Calculated properties

compound; case; method; remark; mean shift in In 3d core-electron binding energy (ΔCEBE) across 25 sites where the atom is indium, measured from that element's average in the defect-free film [eV]; minimum In 3d core-level shift (CLS) across 25 In sites, referenced to the mean In binding energy in the defect-free film [eV]; In 3d core-level binding energy shift relative to the In average in the defect-free film (maximum over 25 sites where the atom is In) [eV]; mean In 3d core-level binding-energy shift over the 9 sites bonded to 3 O (relative to the In mean in the defect-free film) [eV]; mean In 3d core-level binding-energy shift over the 8 sites bonded to 4 O (relative to the In mean in the defect-free film) [eV]; mean In 3d core-level binding-energy shift over the 6 sites bonded to 5 O (relative to the In mean in the defect-free film) [eV]
a-InGaZnO4 (cooling rate 270 K/ps); "metal with a share of the trapped electrons at an O vacancy holding one H (charge -1; with two electrons trapped on metals)"; LAK ΔSCF on r²SCAN geometries; "not checked against measurements; a learned potential made the glass; without the cell's charged background, about 0.2 eV higher per unit of positive charge; most sites may ionize in a larger cell; some sites aren't minima in HSE06; most sites include a lasting rearrangement of the glass; most sites are probably less stable than at charge +1"; -0.38; -1.00; 0.41; -0.37; -0.46; -0.45